Task: estimate the RPBE//rev-vdW-DF2 result for SiH2CH2CHCH2(ads) → SiHCH2CHCH2(ads) + H(ads) on Si-terminated IrSi(011) (axes b < a < c).
Answer: activation barrier from the adsorbed reactant 0.30 eV